Computed values

* the reactant complex of the gas-phase protolysis TiBr4 + (CH3)3CNH2 → Ti((CH3)3CNH)Br3 + HBr, singlet: PBE0-D3(BJ)//ωB97X-D3(BJ) (remark: not checked against measurements) 298 K enthalpy referenced to the isolated reactants -64.3 kJ mol⁻¹
* bare monoclinic HfO2(-111), F atom (in C4F5; bonded to C, and to Hf of the surface) of reacted hexafluorobutadiene (split into C4F5 (on Hf and O) and F (on Hf)), coverage 0.76 per nm²: r²SCAN on r²SCAN+rVV10 geometries (remark: other products may be lower) ground-state q_Bader(F) -0.66 e, final-state partial charge on F from Bader analysis, including the charge of the core hole 0.02 e, adsorbate Bader electron gain in the core-hole state (overstates charge transfer) 0.13
* Nb grown pseudomorphically on Ag(110): rev-vdW-DF2 (remark: the same calculation in r2SCAN+rVV10 missed its lab check on wetting; the program warned about an electronic state) monolayer binding energy per adatom, relative to atoms in vacuum, for the first ML (> 0 if bound) 5.31 eV
* clean Cu(111), ordered monolayer of the phosphonic acid C6H6F9O3P (R-PO(OH)2 → RPO3H* + ½ H2, R = 1H,1H,2H,2H-perfluorohexyl), molecules packed at 2.6 per nm², 1 to a cell: rev-vdW-DF2 (remark: this kind of calculation missed its lab check; such tilts were far too large) chain tilt θt away from the perpendicular to the surface 45 °
* gas-phase reaction SiCl3OCH(CH2N(CH3)2)(CH3) → CH3N(CH3)CH2C(CH3)O + SiHCl3: rev-vdW-DF2//PBE0-D3(BJ) (remark: not checked against measurements) heat of reaction, ΔH, at 298 K 159.4 kJ mol⁻¹
* gas-phase reaction B(CH2SiMe3)Cl2 → BCl2 + CH2SiMe3: a collision-limit estimate on CCSD(T)//PBE0-D3(BJ) (remark: not checked against measurements) upper-limit estimate of log10(k∞ / s⁻¹) at T = 200 °C -29.2, upper-limit estimate of log10(k∞ / s⁻¹) at T = 300 °C -20.5, upper-limit estimate of log10(k∞ / s⁻¹) at T = 400 °C -14.4
* B at the Rh(111)‖3C-SiC(111) coincidence interface, SiC being Si-terminated, 1 solute per 0.75 nm², 4:3 surface unit cell match, twist angle 30°, SiC strain 0.7% and 0.7%: r2SCAN meta-GGA (remark: this method missed its lab check; an idealized interface, with no sites tried inside the SiC; a lower, rearranged form isn't counted; the conductor would break within itself first; includes a transfer of charge that parted faces wouldn't have) free-surface minus interface segregation energy per solute atom (Rice-Wang, negative = embrittling), with the solute on the SiC fracture surface -0.06 eV, areal change in work of separation caused by the solute (negative if embrittling), solute on the SiC fracture surface -0.01 J/m2
* the gas-phase dissociative ionization e⁻ + Ru(allyl)I → Ru(allyl)⁺ + I + 2 e⁻: CCSD(T)//ωB97X-D3(BJ) (remark: not checked against measurements) 0 K thermochemical limit for the reaction 9.60 eV
* amorphous multicomponent oxide with In, Ga and Zn cations in a mole ratio of 1:2:1, O atom (bonded to 1 In and 3 Ga at 1.84 to 2.39 Å), quenched sample no. 3, free of defects: LAK on r²SCAN geometries (remark: such values missed their lab check; a learned potential made the glass) ¹⁷O quadrupolar coupling constant C_Q 2.93 MHz
* Ru(0001) with one hcp-bound O atom per four top-layer Ru atoms (2×2 periodicity), surface Ru atom (bonded to 9 Ru, and to O and C of the adsorbate; 1.2 Å below the adsorbate-free surface's top heavy atom; one of 2 alike) beside intact adsorbed RuCpEt(CO)2, surface concentration Γ = 0.99 nm⁻²: r²SCAN ΔSCF on r²SCAN+rVV10 geometries (remark: its lab check passed, but had no case like this; at best metastable, as a reacted form is lower) Ru 3d5/2 binding energy (referenced to the Fermi level, calibrated to one measured line) 279.78 eV, Ru 3d5/2 core-level shift with respect to the substrate line -0.21 eV, Ru 3d5/2 core-level shift excluding final-state screening, relative to the same line of the substrate -0.17 eV, final-state term of ΔEB(Ru 3d5/2) relative to the substrate peak -0.04 eV
* baddeleyite (ZrO2), complex of oxygen-site carbon and oxygen-site chlorine (C_{O}–Cl_{O}), charge +3, at a 3-fold site of O, C1 symmetry, atom: the defect's C, with 2 O and 5 Zr as neighbours: r2SCAN meta-GGA highest local vibrational mode (LVM) frequency with only this atom allowed to move 756 cm-1, second-highest vibrational wavenumber from the single-atom partial Hessian (all other atoms frozen) 578 cm-1, single-atom vibrational frequency in the softest direction with all other atoms frozen 556 cm-1
* the gas-phase reaction MoMe6 + NH3 → MoMe5(NH2) + CH4: ωB97M-V//PBE0-D3(BJ) (remark: not checked against measurements) ΔrH(298 K) -80.0 kJ mol⁻¹, ΔrG (298 K, 1 bar) -82 kJ mol⁻¹, ΔrG (500 K, 1 bar) -83 kJ mol⁻¹, ΔrG (700 K, 1 bar) -83 kJ mol⁻¹
* gas-phase DEA pathway from TaCl4(OH) to the fragment anion OH⁻ and its neutral counterpart TaCl4: r²SCAN-D4//ωB97X-D3(BJ) (remark: not checked against measurements) 0 K thermochemical limit for the reaction 2.80 eV
* aqueous cleavage of the B-N bond of B(OH)2-NHBH2 (a cluster model of boron nitride) by HF2⁻, 3 added explicit waters, c(etchant) = 1 mol/L, along the associative path: ωB97M-V/SMD//B3LYP-D4 (remark: this method missed its lab check) largest free energy barrier at 25 °C measured from the reactants or any preceding minimum 64.5 kJ mol⁻¹, log10 of the Eyring rate constant per bond (s⁻¹) at 25 °C and 1 M etchant 1.5, log_10 of the per-bond second-order Eyring rate constant (M⁻¹ s⁻¹) at 25 °C in the dilute limit 1.5
* Cu(H2O)4+ + C5HF6O2- = Cu(C5HF6O2)(H2O)2 + 2 H2O (in aqueous solution), ligand, in any protonation state: hexafluoroacetylacetonate: PBE0-D3(BJ)/SMD//B3LYP-D4 with no outer waters (remark: the same calculation in ωB97M-V/SMD missed its lab check; the method's mean absolute error on like measurements is 8.8 log units) lg K for complex formation at 25 °C 4.7
* gaseous GeEt2, name: diethylgermanium: ωB97X-D3(BJ) Ge partial atomic charge (Hirshfeld) 0.24 e, Hirshfeld partial charge of each Et group -0.12 e
* tetragonal Zn2BaSi2 (#139), r2SCAN-optimized geometry: r²SCAN with spin–orbit coupling + Boltzmann transport with a constant mean free path (remark: the same calculation in r2SCAN missed its lab check; a component's sign depends on the scattering that is assumed) ordinary RH (B ∥ a, B → 0, 295 K) 8.52 ×10⁻¹⁰ m³/C, ordinary weak-field Hall coefficient at 295 K with the field along the c axis (negative for electron-like carriers) 2.49 ×10⁻¹⁰ m³/C, ordinary ⟨RH⟩ (295 K, B → 0, orientation average) 6.51 ×10⁻¹⁰ m³/C
* 2H-WSe2, selenium-site iodine (I_{Se}), growth conditions chosen to minimise the dopant's formation energy, chemical potentials of -1.06 eV (I) and -0.92 eV (Se) referenced to the elements: r²SCAN+rVV10 with HSE06 band edges (remark: the defect may not keep this charge in a larger cell; not checked against measurements) formation energy in the -2 charge state with the Fermi level at the valence band maximum 6.37 eV
* reaction NH* + O* → OH* + N* on Rh(211): r²SCAN+rVV10//rev-vdW-DF2 (remark: not checked against measurements; the slab's lower magnetic state isn't used) ΔE_rxn (species adsorbed separately) -0.35 eV
* amorphous Si3N4 with surface densities of 4.3 NH2 and 4.3 NH per nm², H2O adsorbed on a full inhibitor layer of CF3COOH (bound by CF3COOH + NH2* → C2O2F3* + NH3; 3.4 per nm²), A = 1.16 nm² per cell: rev-vdW-DF2//r²SCAN+rVV10 (remark: r2SCAN+rVV10 missed its lab check on layers' densities and losses; one patch of a glass that a learned potential made; the slab has a lower form) molecular E_ads, negative for exothermic adsorption -0.57 eV
* polar orthorhombic (Pca21) Hf0.5Zr0.5O2 with La on 3.12% of the cation sites and F on 1.56% of the anion sites, stress-free, one quasi-random Zr16Hf15LaO63F cell, single domain, axis 1 the long one and 3 along the polarization as counted from fluorite: DFT (PBEsol) (remark: not checked against measurements) second-order elastic constant C44 84 GPa, second-order elastic constant C55 83 GPa, second-order elastic constant C66 119 GPa
* TiO2 (rutile, P4₂/mnm, clean (110) surface), etch step HCl(g) → Cl (on 1 Ti) + H (on 1 O) (HCl splitting its H-Cl bond, starting over Ti and O), surface area of 1.15 nm² per cell: r²SCAN+rVV10 (remark: not checked against measurements; no saddle was found; sensitive to the slab's thickness) activation barrier from the start of the path 0.00 eV
* orthorhombic HfSb2 (#58), DFT-r2SCAN optimised structure, c0 < a0 < b0: LAK + Boltzmann transport with a constant relaxation time (remark: the same calculation in r2SCAN missed its lab check on Hall coefficients for a constant mean free path; the mean Hall coefficient's sign depends on the scattering that is assumed; so anisotropic that a polycrystal's value can lie far from the mean) ordinary RH (B ∥ a, B → 0, 295 K) -9.30 ×10⁻¹⁰ m³/C, ordinary RH at 295 K (H ∥ b, low-field limit, negative if electron-like) -13.0 ×10⁻¹⁰ m³/C, ordinary weak-field Hall coefficient at 295 K with the field along the c axis (negative for electron-like carriers) -50.7 ×10⁻¹⁰ m³/C, ordinary ⟨RH⟩ (295 K, B → 0, orientation average) -24.3 ×10⁻¹⁰ m³/C
* amorphous Si36F8O68 representing fluorosilicate glass (SiOF) with 7 at.% F, one NO molecule, transition-state structure in the ring of 8 Si and 8 O forming one cell's limiting constriction, whose centre lies 2.41 Å from the nearest atom of the undistorted network, shortest contact 2.66 Å from guest N to host O: r²SCAN+rVV10 (remark: the glass is a bond-switching model; the search can miss sites where the gas takes an electron or reacts) highest harmonic normal-mode frequency of the gas species with the glass network fixed 1950 cm-1, ω_harm of the guest (2nd highest mode, fixed host) 220 cm-1, 3rd highest harmonic frequency of the guest (host atoms fixed) 210 cm-1, 4th highest harmonic normal-mode frequency of the gas species with the glass network fixed 130 cm-1, 5th highest harmonic normal-mode frequency of the gas species with the glass network fixed 100 cm-1
* zincblende AlSb, antimony-site oxygen (O_{Sb}), growth conditions chosen to minimise the dopant's formation energy, chemical potentials of -5.61 eV (O) and -0.48 eV (Sb) referenced to the elements: r²SCAN+rVV10 with HSE06 band edges (remark: not checked against measurements) formation energy in the +1 charge state with the Fermi level at the valence band maximum 3.15 eV, formation energy in the 0 charge state with the Fermi level at the valence band maximum 3.78 eV, formation energy in the -1 charge state with the Fermi level at the valence band maximum 4.47 eV, formation energy in the -2 charge state with the Fermi level at the valence band maximum 6.31 eV, formation energy for EF in the middle of the band gap 3.59 eV
* single Mo adatom on α-cristobalite SiO2(101) with 2.4 OSiMe3 and 2.4 OH per nm², no chemical reaction with the support: HSE06+D3(BJ)//r²SCAN+rVV10 (remark: the same calculation in r2SCAN+rVV10 missed its lab check; an atom lies within the surface) adsorption energy relative to the isolated gas-phase atom (positive = exothermic) 0.63 eV
* cubic TiN (#225), Ga replacing Ti at the metal-centered coherent twin boundary (cations on the twin plane), (111),: RPBE on r²SCAN geometries (remark: not checked against measurements) E_seg at the site nearest the fault plane, negative for binding 0.675 eV, segregation energy at the lowest-energy site near the fault (negative = bound) -0.095 eV
* orthorhombic Tl3Ca7N2 (#65), DFT-r2SCAN optimised structure, c0 < a0 < b0: HSE06 hybrid DFT product of bulk resistivity and electron mean free path for current along a, with constant mean free path 26.9 ×10⁻¹⁶ Ω m², b-axis ρ₀λ figure of merit in the constant-mean-free-path approximation 50.4 ×10⁻¹⁶ Ω m², ρ₀λ product along c (constant mean free path approximation) 13.7 ×10⁻¹⁶ Ω m², resistivity scaling figure of merit ρλ (constant-λ approximation, from orientation-averaged σ) 23.1 ×10⁻¹⁶ Ω m²
* isolated Ru adatom on Ti(0001) under 1.5% biaxial compressive strain: DFT (PBEsol) (remark: the program warned about an electronic state) shortest distance to an Ti atom at the transition state of the lowest-barrier hop 2.23 angstrom, elevation above the unadsorbed surface's outermost atom at the activated state of the easiest hop 1.57 angstrom, abs(ms) of the adatom from Hirshfeld partitioning, saddle point of the lowest-barrier hop 0.01 μ_B
* vitreous Hf2Si2O5N2, reaction Hf-N + NH3 → Hf-NH2 + H-N of one molecule with one Hf-N bond, a 2 Å bond chosen as representative, with 5 O and 1 N on the attacked Hf and 2 Si and 1 Hf on the leaving N, whose other bonds make 100° and 139° with it: PBE0-D3(BJ) on r²SCAN+rVV10 geometries (remark: barely checked against measurements; a learned potential made the glass; other bonds change too; probably about 0.2 eV too low, to judge by coupled cluster on molecules; the search is unsure in glasses with a metal; the attacked bond doesn't fully break; a higher saddle may lie on the way) barrier height ΔE‡ relative to the infinitely separated molecule and glass 1.66 eV
* orthorhombic Ga8Ir3Lu3 (#71), crystal structure from r²SCAN, cell edges a, b, c in order of increasing length: r²SCAN with spin–orbit coupling product of bulk resistivity and electron mean free path for current along a, with constant mean free path 16.8 ×10⁻¹⁶ Ω m², b-axis ρ₀λ figure of merit in the constant-mean-free-path approximation 22.9 ×10⁻¹⁶ Ω m², ρ₀λ product along c (constant mean free path approximation) 42.3 ×10⁻¹⁶ Ω m², resistivity scaling figure of merit ρλ (constant-λ approximation, from orientation-averaged σ) 23.7 ×10⁻¹⁶ Ω m²
* near-interface oxygen vacancy in a-Al2O3/a-In3GaZn2O8, 0.4 Å into the amorphous Al2O3 from interface 1, total charge +2, reaction: H in the O vacancy + H on a nearby anion → the vacancy + H2: HSE06 + transition-state theory with a kT/h prefactor (remark: one path at one site in one model; may include a change elsewhere in the stack; not checked against measurements) log10 of the ZPE-corrected forward rate constant in s⁻¹ at 125 °C 0.3, log10 of the ZPE-corrected forward rate constant in s⁻¹ at 400 °C 5.7, log10 of the ZPE-corrected reverse rate constant in s⁻¹ at 125 °C -2.6, log10 of the ZPE-corrected reverse rate constant in s⁻¹ at 400 °C 4.0